When Ti2NbIn (P4/mmm) is calculated with DFT (r2SCAN), the Drude plasma frequency is 3.78 eV, the Fermi-surface rms average of vF is 3.40 ×10⁵ m/s, the ρλ is 12.5 ×10⁻¹⁶ Ω m², the plasma frequency along the direction where it is lowest is 2.98 eV, the ωp,max is 4.13 eV and the resistivity–mean free path product along the best axis is 10.6 ×10⁻¹⁶ Ω m². When monoclinic MgSO4·H2O (#15) is calculated with GW (G0W0@r²SCAN), the calculated direct gap Eg^dir is 9.62 eV, the quasiparticle weight at the valence band maximum is 0.82 and the Z_CBM is 0.88. When monoclinic U2Mo3Si4 (#14) is calculated with DFT (r2SCAN), the calculated band gap is 0.00 eV. When hexagonal Rb2ThSi3O9 (#176) is calculated with DFT (r2SCAN), the energy offset between the first and second valence bands is 0.00 eV.